Simulation summary

We ran r²SCAN on a slab model of the (112̄0) surface of Al₂GaSb₃ (~9 Å thick ({110} of the parent cubic lattice), outermost Sb replaced by Bi) and found that its theoretical smallest valence-to-conduction band gap at the same k-point is 1.258 eV.